Computed values

Formula, System, Theory, Remark, Shortest Hf–O bond [Å], Longest Hf–O bond length [Å], r(Hf_surf–O_ads) [Å]
"hydroxylated monoclinic HfO2(-111) surface (2.3 terminal OH/nm², 2.3 bridging OH/nm²)", "surface Hf atom (bonded to 6 O, and to O of the adsorbate; 1.6 Å below the adsorbate-free surface's top heavy atom) beside the adsorbed product of the step O-Hf(MeCp)2(OMe)* + H2O → O-Hf(MeCp)2(OH)* + MeOH (earlier: Hf(MeCp)2Me(OMe) binds at O-H and loses Me as CH4), coverage 0.76 per nm²", r²SCAN+rVV10, the product may have lower forms, 2.06, 2.32, 2.20